Computed values

Crystal & Space group & Method & Remark & Formation energy referenced to the Imm2 phases of W$_{2}$B$_{3}$ and W$_{2}$C$_{3}$ [meV atom⁻¹] \\
\hline
orthorhombic W$_{2}$BC$_{2}$ & Imm2, #44 & revTPSS & doubtful: it includes the strain energy of another functional's geometry & 38.48 \\